First-principles data

NaUO₃Cl [P2₁/m] | r2SCAN+rVV10 | mean Bader basin volume (Na) 9.0 Å³ | mean Bader basin volume (U) 15.0 Å³ | mean Bader basin volume (O) 15.6 Å³ | mean Bader basin volume (Cl) 34.4 Å³
Sc₄PtC₂ [Cmcm] | DFT (r2SCAN) | mean Bader basin volume (Sc) 11.0 Å³ | mean Bader basin volume (Pt) 31.6 Å³ | mean Bader basin volume (C) 18.7 Å³
BiTe [P-3m1] | r2SCAN+rVV10 | mean Bader basin volume (Bi) 30.3 Å³ | mean Bader basin volume (Te) 39.5 Å³
Bi₃Sb [Pmm2] | r2SCAN+rVV10 | mean Bader basin volume (Bi) 34.0 Å³ | mean Bader basin volume (Sb) 35.1 Å³
Pd₂Au₃Ga₂ [C2/m] | DFT (r2SCAN) | mean Bader basin volume (Pd) 16.6 Å³ | mean Bader basin volume (Au) 18.4 Å³ | mean Bader basin volume (Ga) 12.1 Å³
NbIBr3 [Immm] | r2SCAN+rVV10 | mean Bader basin volume (Nb) 13.6 Å³ | mean Bader basin volume (I) 40.3 Å³ | mean Bader basin volume (Br) 33.6 Å³
HgTiTeO₆ [P3̄1c] | DFT (r2SCAN) | mean Bader basin volume (Hg) 18.2 Å³ | mean Bader basin volume (Ti) 6.9 Å³ | mean Bader basin volume (Te) 8.6 Å³ | mean Bader basin volume (O) 13.5 Å³
olivine-type NaTbGeO₄ | DFT (r2SCAN) | mean Bader basin volume (Na) 8.4 Å³ | mean Bader basin volume (Tb) 14.5 Å³ | mean Bader basin volume (Ge) 8.0 Å³ | mean Bader basin volume (O) 16.7 Å³
NbCoAl₂ [P4/mmm] | DFT (r2SCAN) | mean Bader basin volume (Nb) 18.2 Å³ | mean Bader basin volume (Co) 19.9 Å³ | mean Bader basin volume (Al) 9.0 Å³
Hf₂ZrGe [Cmcm] | DFT (r2SCAN) | mean Bader basin volume (Hf) 20.3 Å³ | mean Bader basin volume (Zr) 18.3 Å³ | mean Bader basin volume (Ge) 24.0 Å³
V₁₂Ga₃Sb [Pmmm] | DFT (r2SCAN) | mean Bader basin volume (V) 12.4 Å³ | mean Bader basin volume (Ga) 17.4 Å³ | mean Bader basin volume (Sb) 22.9 Å³
GaCrSe3 [Pnma] | DFT (r2SCAN) | mean Bader basin volume (Ga) 14.4 Å³ | mean Bader basin volume (Cr) 10.9 Å³ | mean Bader basin volume (Se) 31.2 Å³
Mg₂ZnSn [P4/mmm] | DFT (r2SCAN) | mean Bader basin volume (Mg) 7.2 Å³ | mean Bader basin volume (Zn) 27.0 Å³ | mean Bader basin volume (Sn) 39.4 Å³
Pt5Ge [C2/m] | DFT (r2SCAN) | mean Bader basin volume (Pt) 16.0 Å³ | mean Bader basin volume (Ge) 11.8 Å³
Sr2CaAs2 [Ibam] | r2SCAN+rVV10 | mean Bader basin volume (Sr) 22.4 Å³ | mean Bader basin volume (Ca) 15.5 Å³ | mean Bader basin volume (As) 49.3 Å³
Th₂CoAu [P2₁/m] | DFT (r2SCAN) | mean Bader basin volume (Th) 23.8 Å³ | mean Bader basin volume (Co) 19.9 Å³ | mean Bader basin volume (Au) 27.6 Å³
Zr2RuAu [P4/mmm] | DFT (r2SCAN) | mean Bader basin volume (Zr) 14.0 Å³ | mean Bader basin volume (Ru) 22.1 Å³ | mean Bader basin volume (Au) 24.5 Å³
Lu₂Ni₂In [Cmmm] | DFT (r2SCAN) | mean Bader basin volume (Lu) 15.4 Å³ | mean Bader basin volume (Ni) 17.7 Å³ | mean Bader basin volume (In) 29.0 Å³
Tl₄WF₇ [C2/m] | r2SCAN+U | mean Bader basin volume (Tl) 30.9 Å³ | mean Bader basin volume (W) 14.1 Å³ | mean Bader basin volume (F) 15.7 Å³
C₁₀H₆AgNO₂ [P1̄] | r2SCAN+rVV10 | mean Bader basin volume (Ag) 19.3 Å³ | mean Bader basin volume (C) 9.4 Å³ | mean Bader basin volume (O) 15.1 Å³ | mean Bader basin volume (N) 12.5 Å³ | mean Bader basin volume (H) 6.4 Å³
Tm₂Au₂Sn [P4₂/mnm] | DFT (r2SCAN) | mean Bader basin volume (Tm) 15.3 Å³ | mean Bader basin volume (Au) 26.2 Å³ | mean Bader basin volume (Sn) 28.3 Å³
NbFeNi₁₄ [P4/mmm] | DFT (r2SCAN) | mean Bader basin volume (Nb) 11.9 Å³ | mean Bader basin volume (Fe) 10.1 Å³ | mean Bader basin volume (Ni) 11.0 Å³
La₈Co₂Ni [Cm] | DFT (r2SCAN) | mean Bader basin volume (La) 31.5 Å³ | mean Bader basin volume (Co) 25.9 Å³ | mean Bader basin volume (Ni) 25.5 Å³
NiGaV₃Se₈ [R3m] | DFT (r2SCAN) | mean Bader basin volume (Ni) 11.1 Å³ | mean Bader basin volume (Ga) 14.9 Å³ | mean Bader basin volume (V) 10.2 Å³ | mean Bader basin volume (Se) 26.7 Å³